Rh(hfac)(CO)2 adsorbed on Rh(111) precovered with 10.2 Si per nm² (1.57 nm² cell, hfac: hexafluoroacetylacetonate) was studied in rev-vdW-DF2 (remark: this method missed its lab check on clean surfaces; the surface itself rearranges; it binds differently on the clean surface), where its change in adsorption energy relative to the clean surface (positive = weaker binding) equals 0.40 eV.
CHOH* on Ir(211) at an acac precoverage of 1.6 nm⁻² (1.82 nm² cell, acac: acetylacetonate) was studied in r2SCAN+rVV10//rev-vdW-DF2 (remark: the same calculation in rev-vdW-DF2 missed its lab check on clean surfaces; the layer has a lower arrangement that the search missed; the search may have missed a lower arrangement of the layer; the clean surface's cell may differ in width), where its change in adsorption energy relative to the clean surface (positive = weaker binding) equals 0.00 eV.
Within RPBE//rev-vdW-DF2, HCOOH adsorbed on Ru(0001) precovered with 1.9 chd per nm² (1.59 nm² cell, chd: 1,3-cyclohexadiene) (remark: the same calculation in rev-vdW-DF2 missed its lab check on clean surfaces; the clean surface's cell may differ in width) is found to have a change in adsorption energy relative to the clean surface (positive = weaker binding) of 0.26 eV.